## alpha-quartz silicon(IV) oxide, O–S complex (O_i–S_O), charge +1, C1 symmetry, local vibrational mode: the only one, mainly a stretch of S-O, in a phonon gap
RPBE at r²SCAN's lattice results
remark: its lab check passed, but had no case like this
harmonic vibrational wavenumber: 937 cm-1

## fully passivated Si(100)-2×1 with one NH2 on each dimer atom along one side of the row and one H on each along the other, band of the rock of NH2 bonded to Si (4 modes per cell) at the reacting site before the step N-H* + MoO2Cl2 → N-MoO2Cl* + HCl, 1.2 nm² cell
rev-vdW-DF2 results
intensity-weighted band centre (harmonic): 844 cm-1

## gaseous MoOS, name: oxosulfidomolybdenum
ωB97X-D3(BJ) results
harmonic vibrational frequency of mode 1 of 3 (ascending order): 227 cm-1
harmonic vibrational frequency of mode 2 of 3 (ascending order): 580 cm-1
harmonic vibrational frequency of mode 3 of 3 (ascending order): 1045 cm-1

## wurtzite gallium mononitride [#186], H–P complex (H_i–P_N), charge +1, Cs symmetry, local vibrational mode: the 2nd highest of 6 found about its light atoms, a bend or wag of H across its bond to N
HSE06 at r²SCAN's lattice results
remark: the structure may be metastable in r2SCAN
harmonic vibrational wavenumber: 1128 cm-1

## (NH2 + H)/AlN(10-10) at full coverage (one NH2 atop each surface Al, one H atop each surface N), band of the symmetric N-H stretch of weakly hydrogen-bonded NH2 bonded to Al (6 modes per cell) at the reacting site before the step N-H* + HfCl4 → N-HfCl3* + HCl, 0.9 nm² cell
PBEsol results
intensity-weighted band centre (harmonic): 3304 cm-1

## β-Si3N4(0001) with NH2 and NH coverages of 6.0 and 6.0 nm⁻², band of the bend of NH bonded to two Si (the highest in wavenumber of 3 such; one mode per cell) at the reacting site after the step Mo(CO)6 → Mo(CO)5* + CO, 1.5 nm² cell
r²SCAN+rVV10 results
remark: such values missed their lab check in r2SCAN+rVV10; the product may have lower forms
ω_harm: 1190 cm-1
harmonic wavenumber after deuteration (H → D): 1013 cm-1

## monoclinic HfO2 [P21/c], Si on Hf's site next to interstitial F, charge -1, C1 symmetry, local vibrational mode: the highest of 4, shared by the defect's Si and F
r2SCAN results
remark: its lab check passed, but had no case like this
harmonic vibrational wavenumber: 1083 cm-1
ω_harm (defect ²⁸Si → ³⁰Si): 1066 cm-1
ω_harm (¹⁶O→¹⁸O, one O at 1.60 Å from defect Si): 1077 cm-1

## OH-terminated α-Al2O3(0001) with 15.3 bridging OH nm⁻², gain peak (mostly the O-H stretch of OH bonded to two Al) in the infrared difference spectrum (after less before, reacting groups only, field normal to the surface, 20 cm-1 line width) of the step O-H* + HfI4 → O-HfI3* + HI, 1.4 nm² cell
r²SCAN+rVV10 results
remark: such values missed their lab check in r2SCAN+rVV10; the product may have lower forms
ω_harm: 3752 cm-1

## 4H-carborundum, H–Si complex (H_i–Si_C), 4H polytype, charge +1, Cs symmetry, local vibrational mode: the 3rd highest of 3, mostly of atoms other than the defect's H, in a phonon gap
HSE06 at r²SCAN's lattice results
remark: its lab check passed, but had no case like this
harmonic vibrational wavenumber: 688 cm-1

## gaseous CClI⁺, doublet, cation of: chloroiodomethylene
ωB97X-D3(BJ) results
harmonic vibrational frequency of mode 1 of 3 (ascending order): 240 cm-1
harmonic vibrational frequency of mode 2 of 3 (ascending order): 557 cm-1
harmonic vibrational frequency of mode 3 of 3 (ascending order): 1162 cm-1

## gaseous Si(NH2)⁻, triplet, anion of: amidosilicon
ωB97X-D3(BJ) results
remark: a ground state's spin is unsure; the ion is at best metastable
harmonic vibrational frequency of mode 1 of 6 (ascending order): 467 cm-1
harmonic vibrational frequency of mode 2 of 6 (ascending order): 662 cm-1
harmonic vibrational frequency of mode 3 of 6 (ascending order): 748 cm-1
harmonic vibrational frequency of mode 4 of 6 (ascending order): 1563 cm-1
harmonic vibrational frequency of mode 5 of 6 (ascending order): 3525 cm-1
harmonic vibrational frequency of mode 6 of 6 (ascending order): 3610 cm-1

## monoclinic zirconium oxide, H–vacancy complex (H_i–Va_O), charge 0, at a 3-fold site of O, C1 symmetry, local vibrational mode: the highest of 2
PBEsol at r²SCAN's lattice results
remark: the H fills the vacancy
harmonic vibrational wavenumber: 1342 cm-1

## germanium-I, Si–N complex (Si_Ge–N_Ge), at the measured lattice, charge +1, C3v symmetry, local vibrational mode: the 4th highest of 4, shared by the defect's N and Si
r2SCAN results
harmonic vibrational wavenumber: 309 cm-1
ω_harm (defect ²⁸Si → ³⁰Si): 304 cm-1
harmonic wavenumber after ¹⁴N → ¹⁵N isotopic substitution at the defect N atom: 308 cm-1

## OH-terminated amorphous Ta2O5 (4.7 OH nm⁻²), band of the bend of OH bonded to Ta (mixed with the Ta-O stretch of OH bonded to Ta; the 3rd highest in wavenumber of 3 such; one mode per cell), 1.3 nm² cell
rev-vdW-DF2 results
remark: such values missed their lab check in r2SCAN+rVV10; one small patch, and a learned potential made the glass; less sure, as it couples to atoms that were held
ω_harm: 511 cm-1

## gaseous WClBr2, name: dibromochlorotungsten
ωB97X-D3(BJ) results
harmonic vibrational frequency of mode 1 of 6 (ascending order): 58 cm-1
harmonic vibrational frequency of mode 2 of 6 (ascending order): 64 cm-1
harmonic vibrational frequency of mode 3 of 6 (ascending order): 85 cm-1
harmonic vibrational frequency of mode 4 of 6 (ascending order): 271 cm-1
harmonic vibrational frequency of mode 5 of 6 (ascending order): 309 cm-1
harmonic vibrational frequency of mode 6 of 6 (ascending order): 422 cm-1